Calculated properties

Formula; Space group; System; Method; Computed band gap E_g [eV]; experimental value
BaHF; F-43m; -; PBE0; 5.84; -
WV2MoO10; -; free-standing 2D crystal; PBE; 0.21; -
HfGeSi2O8; Immm; -; RPBE; 1.74; -
BeSe; F-43m; keeping the BeS lattice; PBE; 3.02; unstrained BeSe (adamantine, F-43m): band gap 4.3 eV (300 K)
Li2TaNbO6; R-3; -; HSE06@PBE; 4.82; -
Pb2Si4CGe5; P3m1; keeping the Sn2Si4CGe5 lattice; revPBE; 0.00; -
Pd3Ni4Ge4Si; I4mm; +1% (001) biaxial strain; LAK; 0.00; -
orthorhombic ZnSiN2; -; +0.5% (001) biaxial strain; PBEsol; 3.32; -
Fe7O8; R-3m; -1.5% uniaxial strain parallel to [0001]; PBEsol; 0.00; -
LuNi5; P6/mmm; +2% uniaxial strain parallel to [1-100]; PBE; 0.00; -
Zr3Se2S4; P-1; -; GW (G0W0 from PBE); 1.40; -
Al2TeSe; -; sheet, -1% biaxial strain in its plane; PBE0@PBE; 3.04; -